Computed values

the gas-phase proton-transfer reaction MoCl₅ + N₂H₄ → Mo(NH₂NH)Cl₄ + HCl was studied in transition-state theory with Eckart tunneling on r²SCAN-D4//ωB97X-D3(BJ) (remark: the same calculation in ωB97M-V missed its lab check on rates; overstated, as the saddle lies below the reactants), where its base-10 logarithm of the limiting high-pressure rate constant k∞ in cm³ molecule⁻¹ s⁻¹ at 100 °C equals -10.0, its base-10 logarithm of the limiting high-pressure rate constant k∞ in cm³ molecule⁻¹ s⁻¹ at 200 °C equals -10.9, its base-10 logarithm of the limiting high-pressure rate constant k∞ in cm³ molecule⁻¹ s⁻¹ at 300 °C equals -11.6 and its base-10 logarithm of the limiting high-pressure rate constant k∞ in cm³ molecule⁻¹ s⁻¹ at 400 °C equals -12.0.
Within rev-vdW-DF2, Al(CH₃)₃F(a) → Al(CH₃)₃(a) + F(a) on the Mo(111) facet (remark: the saddle is mainly another motion than the bond's breaking) is found to have a breaking Al-F bond distance at the TS of 1.83 Å, an absolute value of the transition-state imaginary frequency, frozen slab of 47 1/cm, a Bader charge on the adsorbate in the transition state (net) of -0.71 e and a ZPVE correction to the forward barrier height of -0.02 eV.
An interstitial Li atom in InAs (charge +1, no free-carrier scattering, 1e20 defects/cm³) was studied in PBEsol (partly with r²SCAN force constants) + T-matrix and Boltzmann transport (remark: the same calculation in r2SCAN missed its lab check on dopants that give free carriers; the defect's scattering is probably a little low; the host's gap nearly or wholly closes in this functional), where its lattice thermal conductivity at 300 K with a boundary scattering length of 20 nm equals 2.70 W/m-K, its lattice thermal conductivity at 300 K with a boundary scattering length of 100 nm equals 5.55 W/m-K and its lattice thermal conductivity at 300 K with a boundary scattering length of 1000 nm equals 11.0 W/m-K.
the metathesis reaction Ga(C₂H₅)₃ + BH₃ → GaH(C₂H₅)₂ + BH₂CH₂CH₃ in the gas phase was studied in r²SCAN-D4//ωB97X-D3(BJ) (remark: not checked against measurements), where its ΔH of reaction at 298 K equals -33.2 kJ mol⁻¹.